Task: estimate the RPBE on rescaled rev-vdW-DF2 geometries result for a single Mo-for-Ti substitution 1.0 Å under the terminating Si plane of C54 TiSi2(111) (axes a < b < c) (remark: the same calculation in rev-vdW-DF2 missed its lab check on pure metals; the clean surface is partly reconstructed).
Answer: reaction energy ΔE for host + Mo(s) → Mo-substituted host + Ti(s) 0.26 eV and segregation energy relative to the equivalent site 4.7 Å below the surface (negative if this site is favored) -0.03 eV

Task: estimate the rev-vdW-DF2 result for C in place of one Al atom 4.3 Å below the Al/Rh-terminated RhAl(110) surface (C relaxes off the site) (remark: this method missed its lab check on pure metals).
Answer: substitution energy E_subst with CH4 gas minus 2 H2 as the C source and solid Al as the Al sink 6.27 eV

Task: estimate the RPBE on rescaled rev-vdW-DF2 geometries result for Cu_Si defect 4.5 Å beneath the Mo/Si-terminated tetragonal MoSi2(110) surface (remark: the same calculation in rev-vdW-DF2 missed its lab check on pure metals; run without spin, though it may be magnetic).
Answer: reaction energy ΔE for host + Cu(s) → Cu-substituted host + Si(s) 1.69 eV

Task: estimate the r2SCAN+rVV10 on rescaled rev-vdW-DF2 geometries result for As occupying a single Ru vacancy in CsCl-type RuSi, 4.2 Å below the mixed Ru–Si termination of the (110) surface (remark: the same calculation in rev-vdW-DF2 missed its lab check on pure metals).
Answer: reaction energy of As-for-Ru substitution by AsH3 gas, with 3/2 H2(g) and solid Ru as by-products 4.43 eV

Q: What does BEEF-vdW on rescaled rev-vdW-DF2 geometries give for the TaSi2(10-12) slab with one Ag atom substituted at the Ta site 3.3 Å below its Si-terminated surface (remark: the same calculation in rev-vdW-DF2 missed its lab check on pure metals)?
A: The reaction energy ΔE for host + Ag(s) → Ag-substituted host + Ta(s) is 3.48 eV and the segregation energy relative to the equivalent site 4.2 Å below the surface (negative if this site is favored) is -0.42 eV.

Q: What does r2SCAN+rVV10 on rescaled rev-vdW-DF2 geometries give for Mg substituting for one Pd atom at a depth of 1.9 Å in Pd(100) (remark: the same calculation in rev-vdW-DF2 missed its lab check on pure metals)?
A: The reaction energy ΔE for host + Mg(s) → Mg-substituted host + Pd(s) is -2.26 eV and the segregation energy relative to the equivalent site 3.9 Å below the surface (negative if this site is favored) is -0.12 eV.

Q: What does rev-vdW-DF2 give for F-doped ferromagnetic Ni(111) (one Ni site substituted, 2.0 Å below the surface) (remark: this method missed its lab check on pure metals)?
A: The substitution energy with F referenced to HF(g) − ½ H2(g) and Ni to ferromagnetic bulk Ni is 2.89 eV and the segregation energy relative to the equivalent site 4.0 Å below the surface (negative if this site is favored) is -0.14 eV.

Q: What does rev-vdW-DF2 give for Nb in place of one Si atom in the top plane of the Ni/Si-terminated NiSi(111) surface (axes b < a < c) (remark: this method missed its lab check on pure metals)?
A: The reaction energy ΔE for host + Nb(s) → Nb-substituted host + Si(s) is 1.32 eV and the segregation energy relative to the equivalent site 4.9 Å below the surface (negative if this site is favored) is -0.34 eV.